[r2SCAN] tetragonal Pt₄RuNi₅ in P4/mmm: Re εr at 633 nm wavelength = -22, absorptive part ε2 of the complex permittivity for 633 nm light = 26
[r2SCAN] tetragonal InZn₂Mg₅ in I4/mcm: Re εr at 633 nm wavelength = -29, absorptive part ε2 of the complex permittivity for 633 nm light = 18
[r2SCAN] rhombohedral CuRu₃Sc₂ in R3̄m: Re εr at 633 nm wavelength = -12, absorptive part ε2 of the complex permittivity for 633 nm light = 32
[r2SCAN+rVV10] orthorhombic Sn₂YSe₄ in Cmcm: Re εr at 633 nm wavelength = 15, absorptive part ε2 of the complex permittivity for 633 nm light = 6.8
[r2SCAN] orthorhombic Al₂ZnAg₃ in Imma: Re εr at 633 nm wavelength = -20, absorptive part ε2 of the complex permittivity for 633 nm light = 18
[r2SCAN] Rh3Cu5 in R-3m: Re εr at 633 nm wavelength = -16, absorptive part ε2 of the complex permittivity for 633 nm light = 22
[r2SCAN] trigonal Hf₃C₂N in P3̄m1: Re εr at 633 nm wavelength = 0.88, absorptive part ε2 of the complex permittivity for 633 nm light = 5.5
[r2SCAN] La5PtGe2 in Pbam: Re εr at 633 nm wavelength = -1.4, absorptive part ε2 of the complex permittivity for 633 nm light = 17
[r2SCAN] Sc2HfAuN in P4/mmm: Re εr at 633 nm wavelength = 12, absorptive part ε2 of the complex permittivity for 633 nm light = 12
[r2SCAN] monoclinic AuRh₃Ge₄ in Pm: Re εr at 633 nm wavelength = 12, absorptive part ε2 of the complex permittivity for 633 nm light = 23
[r2SCAN+rVV10] Ca2Os2I in P63/mmc: Re εr at 633 nm wavelength = 5.1, absorptive part ε2 of the complex permittivity for 633 nm light = 5.1
[r2SCAN] orthorhombic GaZn₃Ag in Cmcm: Re εr at 633 nm wavelength = -18, absorptive part ε2 of the complex permittivity for 633 nm light = 39